First-principles data

When SnGeSi (Imma) is calculated with r2SCAN (remark: doubtful: it includes the strain energy of another functional's geometry), the formation energy is 0.12 eV/atom.